Calculated properties

formula, symmetry, system, functional, remark, result
MgO, Fm-3m, "C on O's site, net spin 0 μB at charge +4 and 1 μB at charge +3", HISS, it has rearranged away from the named sites; one charge is never the lowest (negative U); an unsure charge correction; such values missed their lab check, vertical emission energy if radiative (electron capture at charge +4) 2.03 eV; vertical photoionization energy (electron release from charge +3) 7.47 eV; vertical emission energy if radiative (hole capture at charge +3) 0.34 eV; vertical photoionization energy (hole release from charge +4) 5.78 eV
tetragonal Ru-Al compound Ru2Al3, I4/mmm, "suspended 0.63 nm diameter [100]-oriented nanowire, 7 atoms per unit cell, composition Al4Ru3", DFT (r2SCAN), -, share of the bulk's bonds lost in the ideal cut (bonds of up to 3.18 Å) 41 %; share of undercoordinated atoms in the ideal cut 100 %
reaction Ru(Me-amd)2(CO)2* → Ru(Me-amd)2(CO)* + CO* on Ru(10-15) precovered with 10.6 B per nm², -, "1.69 nm² cell, Me-amd: N,N'-dimethylacetamidinate", rev-vdW-DF2, "this method missed its lab check on clean surfaces' barriers; the barrier may be far too high, as the path may not begin at the reactant's lowest pose; the saddle has no imaginary mode on a rigid slab; the surface itself rearranges; the search may have missed a lower arrangement of the layer", energy of the transition state relative to the gas-phase reactant -3.02 eV
bixbyite In2O3, -, "Mo_In center, charge +2, spin 1/2, on the In site with 6 O at a mean 2.19 Å, about C2 symmetry, nucleus: In with 6 O at 2.10 to 2.30 Å, 3.87 Å from the atom with the most spin, mean of 2 alike", hybrid DFT (HSE06), the isotropic part lacks core polarization, principal ¹¹⁵In hyperfine value (smallest in size) 19.0 MHz; principal ¹¹⁵In hyperfine value (middle in size) 19.2 MHz; principal ¹¹⁵In hyperfine value (largest in size) 21.6 MHz
"Br-covered (7.7 per nm²) rearranged C54-TiSi2(001), starting from the bare surface", -, surface unit cell of 1.57 nm², r2SCAN+rVV10, "a rebuilt layer, which a real surface needn't reach", number of broken back bonds in the cell 17
theta-Al2O3, C2/m, "(N_O–V_Al) defect complex, charge +3, spin 1/2, on the Al site with 4 O at a mean 1.77 Å and the O site with 3 Al at a mean 1.83 Å, about Cs symmetry, nucleus: N with 3 O at 1.32 to 1.34 Å, part of the defect and with the most spin", hybrid DFT (HSE06), -, principal ¹⁴N hyperfine value (smallest in size) 91.9 MHz; principal ¹⁴N hyperfine value (middle in size) 92.6 MHz; principal ¹⁴N hyperfine value (largest in size) 188 MHz; core-polarization part of the isotropic ¹⁴N hyperfine coupling -29.5 MHz
low-density amorphous InGaZnO4 (5.53 g/cm³), -, "O atom (neighbours Ga at 1.85 Å (which has 4 O), Ga at 1.87 Å (4 O), In at 2.21 Å (5 O); 2.94 Å from the defect) at an O vacancy (charge 0; the missing O was bonded to 2 In and 1 Ga; nearest metals Ga at 1.8 Å, In at 1.8 Å, In at 2.7 Å, Ga at 2.9 Å and Zn at 3.3 Å)", r2SCAN with half a core hole, such values missed their lab check; a learned potential made the glass, shift of the onset of the O K-edge absorption (relative to the same atom without the defect) -0.33 eV; shift of the centroid of the O K-edge absorption (relative to the same atom without the defect) 0.06 eV
gas-phase ligand exchange between Pt(CH2CHCH2)2 and SiH3N(CH3)2 to give Pt(CH2CHCH2)(N(CH3)2) and SiH3CH2CHCH2, -, -, PW6B95-D3(BJ)//ωB97X-D3(BJ), not checked against measurements, reaction enthalpy at 298 K 92.0 kJ/mol
cubic Ni-Al compound Ni3Al, Pm-3m, "L1_2 structure, uniaxial tension along [100], all other stress components relaxed", DFT (r2SCAN), not checked against measurements; in PBEsol an instability sets in before the peak, engineering tensile strain at the peak stress 30 %
orthorhombic molybdenum carbide (Mo2C), Pbcn, "Cl_i migration, rate-limiting saddle for diffusion confined to the (010) plane, Cl bonded to 6 Mo and 4 C, with host C atoms pushed off their ideal sites", DFT (r2SCAN), -, shortest Cl-Mo distance 2.29 Å; shortest Cl-C distance 2.74 Å; distance of Cl from the nearest ideal Mo site (an occupied one) 1.77 Å; distance of Cl from the nearest vacated C site 1.9 Å
SiHCl2 on Si-terminated tetragonal WSi2(112) with 6.4 preadsorbed Br atoms per nm², -, 1.24 nm² surface supercell, r2SCAN+rVV10//rev-vdW-DF2, "the same calculation in rev-vdW-DF2 missed its lab check on clean surfaces; the surface itself rearranges; the layer rearranges into a higher form than its reference, and a lower one may exist; the layer has a lower arrangement that the search missed", "formation energy (against HCl(g), SiH4(g) and H2(g)) -1.62 eV"
bare iridium (111) substrate, -, "band of the Ir-F stretch of F bonded to Ir (mixed with the skeletal bend at B bonded to two F and Ir; one mode per cell) at the reacting site before the step F* + BF2* → BF3 (earlier: BF3 dissociates at its bond to F), 1.0 nm² supercell", r2SCAN+rVV10, such values missed their lab check in r2SCAN+rVV10, harmonic wavenumber 533 cm-1
amorphous In-Zn oxide (In:Zn = 1:3), -, "O atom (bonded to 2 In and 2 Zn at 1.92 to 2.28 Å), defect-free, quenched sample 6", r2SCAN with semicore states, such values missed their lab check; a learned potential made the glass, quadrupole coupling C_Q of ¹⁷O -2.46 MHz
amorphous In-Ga-O with In:Ga = 1:1, -, "14 non-hydroxyl O atoms (those within 4 Å of the defect) at interstitial H (charge +1; as a hydroxyl; nearest metals Ga at 2.3 Å, Ga at 2.4 Å, Ga at 2.7 Å, Ga at 2.8 Å and In at 2.9 Å)", DFT (r2SCAN), "not checked against measurements; a learned potential made the glass; without the cell's charged background, about 0.2 eV higher per unit of positive charge", mean initial-state O 1s binding-energy shift (relative to the same atoms without the defect) 0.18 eV
amorphous 1:1:4 indium-gallium-zinc oxide, -, "O atom (neighbours Zn at 1.94 Å (which has 4 O), Zn at 1.98 Å (4 O), Zn at 2.01 Å (4 O), Zn at 2.17 Å (5 O); 2.06 Å from the defect) at an O vacancy (charge +2; the missing O was bonded to 4 Zn; nearest metals Zn at 1.9 Å, Zn at 2.0 Å, Zn at 2.2 Å, Zn at 2.5 Å and Zn at 3.4 Å), 1 eV broadening, energies calibrated against the measured ZnO peak", r2SCAN with a full core hole, not checked against measurements; a learned potential made the glass; includes a lasting rearrangement of the glass, peak cross-section of the O K-edge absorption (1st of 2 peaks) 1.09 Mb; peak cross-section of the O K-edge absorption (2nd of 2 peaks) 0.58 Mb
4H-SiC, -, "(As_Si–Ti_Si) defect complex, most favourable atomic arrangement for each defect charge", hybrid DFT (HSE06), not checked against measurements, "relaxation volume (charge 0) 9.0 Å³; slope of the formation energy with tensile biaxial strain in the (001) plane (charge 0) -282 meV/%; slope of the formation energy with tensile strain under uniaxial stress along [100] (charge 0, minimum over orientations) -128 meV/%; slope of the formation energy with tensile strain under uniaxial stress along [100] (charge 0, maximum over orientations) -104 meV/%"
"Pd-substituted ScSi(010) (Sc-terminated, one Sc → Pd, site depth 2.6 Å)", -, lattice parameters c < a < b, rev-vdW-DF2, -, height of Pd above the clean surface's top atoms -2.98 Å; displacement of Pd from the lattice site 0.49 Å; distance from Pd to the nearest Si 2.46 Å; Bader charge of Pd -0.66 e; largest displacement of a host atom 0.16 Å
bare W(110) slab, -, "surface W atom (bonded to H and 10 W; level with the adsorbate-free surface's top heavy atom) beside intact adsorbed SiMe3(NEt2), at a coverage of 0.88/nm²", r2SCAN ΔSCF on r2SCAN+rVV10 geometries, "its lab check passed, but had no case like this", "core-level W 4f7/2 binding energy (from the Fermi level, calibrated to one measured line) 31.14 eV; core-level W 4f7/2 binding-energy shift (relative to the substrate's own line) -0.25 eV; initial-state part of the W 4f7/2 shift (relative to the substrate's own line) -0.08 eV; final-state (screening) part of the W 4f7/2 shift (relative to the substrate's own line) -0.17 eV"
"silanol-terminated SiO2(101) in the α-cristobalite structure, α_OH = 4.9 OH/nm² (single silanols only)", -, "reaction O-Co(iPr-amd)* + N2H4 → O-Co(NHNH2)* + HiPr-amd (co-reactant's ligand exchange; following O-H* + Co(iPr-amd)2 → O-Co(iPr-amd)* + HiPr-amd; the grafted Co is bonded to one O and one OH of the surface; iPr-amd = N,N'-diisopropylacetamidinato), surface cell area 1.63 nm²", ωB97M-V//r2SCAN+rVV10, r2SCAN+rVV10 missed its lab check on barriers; the reference surface isn't in its lowest form; the reference surface relaxed to a lower form, "activation barrier (from the adsorbed state) 0.59 eV; transition-state energy (relative to the separated reactants) -0.71 eV; reverse barrier (from the adsorbed products) 0.31 eV; overall barrier (largest rise from any state to a later one, desorption included) 2.11 eV"
bare β-Si3N4 (0001) surface, -, "C atom (bonded to 3 H and N; C-N 1.49 Å; one of 2 alike) of intact adsorbed ZrCp(NMe2)3, at a coverage of 0.67/nm²", r2SCAN ΔSCF on r2SCAN+rVV10 geometries, "its lab check passed, but had no case like this; the surface is metastable, as it has a lower form; partly dissociated, with a bond stretched by over 18%", "core-level C 1s binding energy (from the vacuum level of the adsorbate-free surface, calibrated to one measured line) 291.18 eV"
TaBr5* → TaBr4* + Br* step on Al-terminated Al3Ta(110) at a C2H5 precoverage of 5.0 nm⁻², -, 1.4 nm² surface supercell, harmonic transition-state theory on RPBE//rev-vdW-DF2, "the layer rearranges into a higher form than its reference, and a lower one may exist; may be too fast, as any rise to the separated fragments isn't counted", "log10 of the reaction probability per collision from the gas (300 °C, if the layer doesn't block it) -18.9"
MnP-type NiSi (111) twin boundary with Cu in place of Si, -, 0.88 at/nm² of solute, PBEsol + Landauer transport, the same calculation in r2SCAN missed its lab check on pure metals' clean boundaries; the solute hardly binds there; the solute's site lies off the boundary plane; may not be converged, specific resistance added to the clean boundary's 0.070 fΩ m²; specific resistance 1.54 fΩ m²; mean electron reflection probability 48.9 %; Landauer conductance per area 0.3173 ×10¹⁵ S/m²
the reactant complex of the gas-phase ligand exchange Sn(N(CH3)2)4 + Zn(C2H5)2 → Sn(N(CH3)2)3(C2H5) + Zn(N(CH3)2)(C2H5), -, singlet, PW6B95-D3(BJ)//ωB97X-D3(BJ), not checked against measurements, enthalpy at 298 K relative to the separated reactants -48.7 kJ/mol
perovskite BaTiO3 with 1 Bi and 1 K for Ba per 8 formula units, -, "lowest-energy config. found, stress = 0, SG Cm, pseudocubic a ≤ b ≤ c", DFT (PBEsol), "not checked against measurements; functionals give different space groups; the cell is polar, so this may be a frozen ferroelectric's response; includes local shifts around the defects", ionic polarization from formal charges 34.8 μC/cm²
atomic Cl adsorbed on Ni-terminated δ-Ni2Si(100) (axes b < a < c) precovered with 22.9 Ni per nm², -, 1.05 nm² surface supercell, RPBE//rev-vdW-DF2, the same calculation in rev-vdW-DF2 missed its lab check on clean surfaces, adsorption energy (negative if bound) -3.37 eV; change in adsorption energy from the clean surface (positive if weaker) -0.29 eV
gas-phase reaction CH3CH2NH2 → CH2NH2 + CH3, -, -, a collision-limit estimate on ωB97M-V//PBE0-D3(BJ) with Lindemann falloff, not checked against measurements, "log10 of an upper bound on the rate constant in s⁻¹ (300 °C, in 100 Pa of N2) -12.7"
gas-phase reaction Nb(CH3O)Cl4 + CH3OH → Nb(CH3O)2Cl3 + HCl, -, -, ωB97M-V//ωB97X-D3(BJ), this method missed its lab check on transition metals' reaction enthalpies, reaction enthalpy at 298 K -30.8 kJ/mol; Gibbs energy of reaction at 100 °C and 1 bar -20.6 kJ/mol; Gibbs energy of reaction at 200 °C and 1 bar -17.6 kJ/mol; Gibbs energy of reaction at 300 °C and 1 bar -14.8 kJ/mol; Gibbs energy of reaction at 400 °C and 1 bar -11.9 kJ/mol
Sb adatom on Al(111), -, -, transition-state theory on PBEsol with r2SCAN+rVV10's prefactor, the same calculation in r2SCAN+rVV10 missed its lab check on barriers, rate per path of hopping in the easiest direction (25 °C) 9.8e+08 s⁻¹; rate per path of hopping in the easiest direction (100 °C) 4.6e+09 s⁻¹; rate per path of hopping in the easiest direction (250 °C) 2.6e+10 s⁻¹; rate per path of hopping in the easiest direction (400 °C) 7e+10 s⁻¹
beta-Ga2O3, C2/m, "O_i center, spin-polarized, total moment 1 μB at charge state +1 and 0 μB at charge state 0", DFT (r2SCAN), "the host also self-traps holes; from an extrapolated curve; such barriers missed their lab check, and real ones can be far lower", classical capture barrier from the configuration-coordinate curves (hole capture at charge 0) 0.08 eV; Marcus capture barrier (hole capture at charge 0) 0.09 eV
baddeleyite-type HfO2, -, "Rh_i center, most favourable atomic arrangement for each defect charge", hybrid DFT (HSE06), not checked against measurements, transition level above the valence band top at a hydrostatic volume change of -1.5% (+1/-1) 4.267 eV; transition level above the valence band top at a hydrostatic volume change of +1.5% (+1/-1) 4.282 eV; transition level above the valence band top at -2% biaxial strain in the (001) plane (+1/-1) 4.300 eV; transition level above the valence band top at +2% biaxial strain in the (001) plane (+1/-1) 4.266 eV; transition level above the valence band top at -1% strain under uniaxial stress along [100] (+1/-1) 4.245 eV; transition level above the valence band top at +1% strain under uniaxial stress along [100] (+1/-1) 4.293 eV
cubic titanium carbide (TiC), Fm-3m, "iron diffusion by exchange with a vacancy, Ti-substitutional, in a pair with V_Ti, rich limits at Δμ_i = 0 or zero vacancy formation energy, whichever is reached first, without other compounds", PBEsol on r2SCAN geometries, the same calculation in r2SCAN missed its lab check; an upper bound; a lower path may be missing; diffusion in real samples may be far faster, activation energy of diffusion with equilibrium vacancies (Ti-rich) 10.24 eV; activation energy of diffusion with equilibrium vacancies (C-rich) 9.57 eV
Ge-I, -, "(Bi_Ge–C_Ge) defect complex, at the measured lattice, charge +1, atom: C with 3 Ge at 2.08 Å and 1 Bi at 2.39 Å, part of the defect", r2SCAN ΔSCF, such values missed their lab check; one k-point can split like atoms by about 0.3 eV, initial-state part of the C 1s shift (relative to C on Ge's site at charge 0) 0.31 eV